Computed values

We ran HSE06 on TiZnBaSe4 (100) (space group P4/nbm) (8.1-Å-thick slab) and found that its mean distance to the nearest neighbour is 2.538 Å, its distance between the film's outermost nuclei is 6.925 Å and its shortest distance between two atoms is 2.376 Å.
When AgBaF6 (010) (space group C2/m) (3.8-Å-thick slab) is calculated with r2SCAN, the mean distance to the nearest neighbour is 2.071 Å, the distance between the film's outermost nuclei is 2.623 Å and the shortest distance between two atoms is 1.927 Å.
We ran r2SCAN on L12 AgPd3 (111) (6.8-Å-thick slab) and found that its mean distance to the nearest neighbour is 2.771 Å, its distance between the film's outermost nuclei is 4.732 Å and its shortest distance between two atoms is 2.765 Å.
When V4C2PS (11-20) (space group P-6m2) (4.6-Å-thick slab) is calculated with PBEsol, the mean distance to the nearest neighbour is 2.066 Å, the distance between the film's outermost nuclei is 3.795 Å and the shortest distance between two atoms is 1.962 Å.
We ran PBEsol on a (101) film of PtGaSi (about 10 Å thick (on the ordered crystal's own axes), with Al for the outermost Ga) and found that its mean distance to the nearest neighbour is 2.478 Å, its height between the outermost atoms is 8.261 Å and its distance from a replaced site to the nearest atom of the rest of the film is 2.528 Å.
We ran r2SCAN on Ga2Ni4Y2Sr (110) (space group C2/m) (7.6-Å-thick slab) and found that its mean distance to the nearest neighbour is 2.506 Å, its distance between the film's outermost nuclei is 6.389 Å and its shortest distance between two atoms is 2.308 Å.
We ran PBEsol on a (10-11)-oriented slab of Zn2LaAs2 (approximately 10 Å thick, indexed in the ordered unit cell, with Ga on the outermost Zn sites) and found that its mean distance to the nearest neighbour is 2.645 Å, its height between the outermost atoms is 9.316 Å and its distance from a replaced site to the nearest atom of the rest of the film is 2.754 Å.
We ran PBEsol on a (0001)-oriented slab of Mo2Ta5 (roughly 13 Å in thickness, a {111} face of the cubic parent, outermost tantalum substituted with vanadium) and found that its mean distance to the nearest neighbour is 2.634 Å, its height between the outermost atoms is 11.43 Å and its distance from a replaced site to the nearest atom of the rest of the film is 2.468 Å.
When the (001) surface of orthorhombic CsMnO4 (space group Pnma) (11.9 Å film) is calculated with HSE06, the mean distance to the nearest neighbour is 1.842 Å, the distance between the film's outermost nuclei is 11.14 Å and the shortest distance between two atoms is 1.570 Å.
When the (10-10) surface of Ta2Co3Sn (space group P63/mmc) (4.3 Å film) is calculated with r2SCAN, the mean distance to the nearest neighbour is 2.401 Å, the distance between the film's outermost nuclei is 3.132 Å and the shortest distance between two atoms is 2.222 Å.
We ran r2SCAN on Pd2Pt5Mg (100) (space group I4/mmm) (3.9-Å-thick slab) and found that its mean distance to the nearest neighbour is 2.658 Å, its distance between the film's outermost nuclei is 2.769 Å and its shortest distance between two atoms is 2.630 Å.
When Au2RhY (100) (space group I4/mmm) (4.0-Å-thick slab) is calculated with r2SCAN, the mean distance to the nearest neighbour is 2.731 Å, the distance between the film's outermost nuclei is 2.439 Å and the shortest distance between two atoms is 2.629 Å.
We ran HSE06 on ordered LiBa0.5Sr0.5Sb (11-20) (space group P-3m1) (9.7-Å-thick slab) and found that its mean distance to the nearest neighbour is 2.948 Å, its distance between the film's outermost nuclei is 7.544 Å and its shortest distance between two atoms is 2.709 Å.
We ran HSE06 on dilithium peroxide (001) (space group Pnma) (12.3-Å-thick slab) and found that its mean distance to the nearest neighbour is 1.712 Å, its distance between the film's outermost nuclei is 10.56 Å and its shortest distance between two atoms is 1.464 Å.
When a freestanding sheet of SbSe2 (space group R-3m) (1L nanosheet) is calculated with r²SCAN+D3(BJ), the mean distance to the nearest neighbour is 2.768 Å, the height between the outermost atoms is 3.321 Å and the lattice constant a is 3.836 Å.
We ran r2SCAN on Sc2NO (001) (space group C2/c) (8.9-Å-thick slab) and found that its mean distance to the nearest neighbour is 2.158 Å, its distance between the film's outermost nuclei is 6.728 Å and its shortest distance between two atoms is 2.104 Å.
We ran r2SCAN on Nb5Ti (100) (space group Cmmm) (6.9-Å-thick slab) and found that its mean distance to the nearest neighbour is 2.779 Å, its distance between the film's outermost nuclei is 4.576 Å and its shortest distance between two atoms is 2.711 Å.
When ordered W0.5Mo0.5Si0.5Ge1.5 (010) (space group Cm) (9.8-Å-thick slab) is calculated with r2SCAN, the mean distance to the nearest neighbour is 2.595 Å, the distance between the film's outermost nuclei is 8.392 Å and the shortest distance between two atoms is 2.488 Å.
When MoNb2Hf (110) (space group P4/mmm) (9.1-Å-thick slab) is calculated with r2SCAN, the mean distance to the nearest neighbour is 2.718 Å, the distance between the film's outermost nuclei is 6.745 Å and the shortest distance between two atoms is 2.628 Å.
When Cr6ZrGe6 (10-11) (space group P6/mmm) (7.6-Å-thick slab) is calculated with r2SCAN (remark: doubtful), the mean distance to the nearest neighbour is 2.508 Å, the distance between the film's outermost nuclei is 6.674 Å and the shortest distance between two atoms is 2.445 Å.
We ran r2SCAN on CrLiSe2 (11-20) (space group R-3m) (11.0-Å-thick slab) and found that its mean distance to the nearest neighbour is 2.507 Å, its distance between the film's outermost nuclei is 9.422 Å and its shortest distance between two atoms is 2.417 Å.
We ran r2SCAN on Al4CuTi2 (11-20) (space group R3m) (5.6-Å-thick slab) and found that its mean distance to the nearest neighbour is 2.634 Å, its distance between the film's outermost nuclei is 4.188 Å and its shortest distance between two atoms is 2.475 Å.
We ran HSE06 on the (001) surface of BaSe3 (space group Cmcm) (11.7 Å film) and found that its mean distance to the nearest neighbour is 2.585 Å, its distance between the film's outermost nuclei is 9.916 Å and its shortest distance between two atoms is 2.357 Å.
When a sheet of SnS2 (space group R-3m) (2 layers) is calculated with HSE06+D3, the mean distance to the nearest neighbour is 2.558 Å, the height between the outermost atoms is 9.062 Å and the mean spacing of the layers is 6.157 Å.